First-principles data

| Crystal | Symmetry | Theory | Result | measured |
|---|---|---|---|---|
| paramontroseite vanadium(IV) oxide | - | r²SCAN+DMFT at 600 K, paramagnetic | largest single-axis instantaneous local moment from dynamical mean-field theory 1.56 Bohr magnetons; largest long-lived local moment along one axis in paramagnetic DMFT 0.70 Bohr magnetons; DMFT gap in the paramagnetic phase 0.0 eV | VO2 (P21/c): band gap 0.6 eV (298 K) |
| Mo₂LaO₆ | P2₁, monoclinic | r²SCAN+DMFT at 600 K, paramagnetic | largest single-axis instantaneous local moment from dynamical mean-field theory 2.15 Bohr magnetons; largest long-lived local moment along one axis in paramagnetic DMFT 1.80 Bohr magnetons | - |